Simulation summary

We ran DFT-r2SCAN on RhCo5 [C2/m] (remark: doubtful: it includes the strain energy of another functional's geometry) and found that its formation energy is 0.01 eV per atom.
When monoclinic Pt2 S8 Sn1 Ti1 [C2/m] (+1.6% uniaxial strain along [001]) is calculated with DFT-r2SCAN, the volume is 21.3 Å³ per atom.
When orthorhombic P6 Sr1 [Fddd] (at 4 GPa) is calculated with DFT-PBEsol, the volume is 18.3 Å³ per atom.
When PdPt4 [C2/m] is calculated with DFT-r2SCAN, the calculated band gap is 0.00 eV.
When triclinic C6 Hf2 Zr7 [P1] is calculated with DFT-r2SCAN, the formation energy is -0.91 eV per atom.
When monoclinic Hf3 S4 Se4 W1 [Cm] (Cm order with 50% unlike pairs) is calculated with PET-MAD-S 1.6 (machine-learned potential), the volume is 23.1 Å³ per atom.
We ran MACE-MPA-0 (machine-learned potential) on ilmenite-type ZnTiO3 [R-3] (+2% biaxial strain in the (0001) plane) and found that its energy relative to the unstrained cell is 9.797 meV/atom and its mean in-plane stress, positive in tension is 7.205 GPa.
We ran DFT-HSE06 on cubic Co2 Sc1 Sn1 [Fm-3m] and found that its magnetic moment is 0.58 μB per atom. Measurements on it find a saturation moment per atom of 0.255 μB (at 4.2 or 5 K).
We ran LAK on tetragonal Cd1 K1 Na1 S4 Sn1 [I-4] and found that its electron effective mass is 0.32 electron masses.
We ran SevenNet-0+D3(BJ) (machine-learned potential) on Bi2Se3S [Cm] and found that its formation energy is -0.37 eV per atom.
When monoclinic S5 Sc8 Se1 Te6 [Pm] is calculated with r2SCAN+D3(BJ), the formation energy is -1.75 eV per atom.
We ran DFT (LDA) on tetragonal Cu1 Sb2 Sr1 [P4/nmm] and found that its calculated band gap is 0.00 eV.